{"formula": "Ru(0001), with a quarter layer of O in hcp hollows (2×2)", "case": "surface Ru atom (bonded to 9 Ru, and to P of the adsorbate; 1.2 Å below the adsorbate-free surface's top heavy atom) beside intact adsorbed PH3, coverage 0.99 per nm²", "xc": "r2SCAN ΔSCF on r2SCAN+rVV10 geometries", "remark": "its lab check passed, but had no case like this; at best metastable, as a reacted form is lower", "core-level Ru 3d5/2 binding energy (from the Fermi level, calibrated to one measured line) [eV]": 279.64, "core-level Ru 3d5/2 binding-energy shift (relative to the substrate's own line) [eV]": -0.36, "initial-state part of the Ru 3d5/2 shift (relative to the substrate's own line) [eV]": -0.44, "final-state (screening) part of the Ru 3d5/2 shift (relative to the substrate's own line) [eV]": 0.08}